Calculated properties

amorphous form of InGaZnO<sub>4</sub>, O atom (bonded to 1 In and 2 Ga; 2.27 Å from the defect) at an O vacancy holding one H (charge -1; as H on metal; the missing O was bonded to 3 In and 1 Ga; nearest metals Ga at 2.0 Å, Ga at 2.2 Å, In at 2.3 Å, In at 2.3 Å and In at 2.9 Å)
functional: HSE06 on r2SCAN geometries
remark: such values missed their lab check; a learned potential made the glass; metals trap two of the electrons, and in HSE06 such forms are almost never as stable as charge +1; includes a lasting rearrangement of the glass; the sign means little, as η is near 1
¹⁷O quadrupolar coupling constant C_Q: 4.36 MHz

gaseous TiF4(NCMe), name: (acetonitrile)tetrafluorotitanium
functional: ωB97X-D3(BJ)
Hirshfeld charge of the titanium atom: 0.71 e
Hirshfeld charge per F atom: -0.23 e
Hirshfeld charge on the acetonitrile ligand: 0.23 e

gas-phase dissociation HfF(NMe2)2 → Hf(NMe2)2 + F
functional: B2GP-PLYP-D3(BJ)//ωB97X-D3(BJ)
remark: not checked against measurements
bond dissociation energy at 0 K: 6.72 eV

adsorbate-free Si(001)-(2×1), reaction Sb2(g) → Sb2* (adsorption of a growth species), 2.36 nm² cell
functional: RPBE//r2SCAN+rVV10
remark: not checked against measurements
ΔE<sub>ads</sub> (negative when energetically favorable): -3.48 eV

AlCo (No. 221)
functional: GGA-PBEsol
remark: not checked against measurements
bulk ballistic conductance per unit area along [111] at 300 K: 0.439 ×10¹⁵ S/m²

ZB InP, arsenic replacing phosphorus (As<sub>P</sub>), neutral, 1e20 defects/cm³
functional: r2SCAN + T-matrix and Boltzmann transport
remark: this method missed its lab check
lattice thermal conductivity at 300 K with defect scattering from the mass difference only: 48.2 W/(m K)
κ<sub>lat</sub> at 300 K with the defect modeled as a pure force-constant perturbation: 60.0 W/(m K)

HF-mediated Si–N bond breaking with H<sub>3</sub>O⁺ participation in the Si(NHSiH<sub>3</sub>)<sub>2</sub>(NH<sub>2</sub>)-NHSiH<sub>3</sub> cluster model of SiN_x in aqueous media, 3 further explicit waters, etchant at 1 mol/L, its parts already together, associative path
functional: ωB97M-V/C-PCM//B3LYP-D4
remark: this method missed its lab check
reactant-complex free energy at 25 °C, referenced to the free reactants: -39.1 kJ mol⁻¹
Gibbs free energy of the first transition state (Si-F bond formation and 3 H transfers) relative to the separated reactants at 25 °C: -8.2 kJ mol⁻¹
ΔG of the first intermediate (adduct) vs. separated reactants at 25 °C: -51.9 kJ mol⁻¹
relative free energy at 25 °C of the adduct formed as the second intermediate, with the sum of the isolated reactants set to zero: -87.1 kJ mol⁻¹
TS3 free energy vs. free reactants (Si-N bond rupture, 25 °C): -56.0 kJ mol⁻¹
Gibbs free energy change from the separated reactants to the product complex at 25 °C: -109.3 kJ mol⁻¹

pseudomorphic Re/Al(100)
functional: rev-vdW-DF2
remark: the same calculation in r2SCAN+rVV10 missed its lab check on wetting
layer 1 addition energy per atom, relative to the equilibrium bulk metal (negative: wets): 1.66 eV
energy per atom to add ML 2, referenced to strain-free bulk metal: -0.43 eV
energy per atom to add ML 3, referenced to strain-free bulk metal: 0.32 eV
surface energy change Δγ at 1 ML, with the film metal referenced to its bulk: 3.25 J m-2
binding energy per atom of the first monolayer relative to free atoms (positive = bound): 6.42 eV
energy per film atom to move the first monolayer from on top of the substrate to just below its top layer: -1.36 eV

dangling bond on a Si atom back-bonded to three Si, near the interface between SiO<sub>2</sub> and Si-strained Si<sub>0.75</sub>Ge<sub>0.25</sub>(001), 0.8 Å into the Si0.75Ge0.25 from interface 2, total charge 0, reaction: Si• + NH3 → Si-NH2 + H
functional: HISS
remark: one path at one site in one model; the bonds that change differ from those named; the released atom ends up bonded, not free; not checked against measurements
relative energy of the initial state (zero: separated neutral dangling bond and NH<sub>3</sub> gas molecule): -0.35 eV
ΔE<sub>TS</sub> vs. DB⁰ + NH<sub>3</sub>(g): 1.53 eV

gas-phase dissociative ionization e⁻ + MoMeCl → MoMe⁺ + Cl + 2 e⁻
functional: PBE0-D3(BJ)//ωB97X-D3(BJ)
remark: not checked against measurements
E<sub>th</sub> (thermochemical, 0 K): 11.35 eV

gas-phase dissociative electron attachment e⁻ + SiH(NEt2)2 → Si(NEt2)2 + H⁻
functional: PBE0-D3(BJ)//ωB97X-D3(BJ)
remark: not checked against measurements
E<sub>th</sub> (thermochemical, 0 K): 1.38 eV

amorphous HfSiO4, reaction Hf-O + H2 → Hf-H + H-O of one molecule with one Hf-O bond, lowest found in a search over such bonds
functional: r2SCAN on r2SCAN+rVV10 geometries
remark: barely checked against measurements; a learned potential made the glass; probably about 0.2 eV too low, to judge by coupled cluster on molecules; the search is unsure in glasses with a metal; the attacked bond doesn't fully break
barrier height ΔE‡ relative to the infinitely separated molecule and glass: 1.06 eV